Mg2Ge2SbPAs2 in P1 was studied in SevenNet-0 (machine-learned potential), where its min. optical phonon freq. at Γ (imag. as negative) equals 26.02 cm⁻¹.

C3H9ClGe in P21/m was studied in HSE06+D3, where its cell volume per atom equals 11.4 A^3/atom.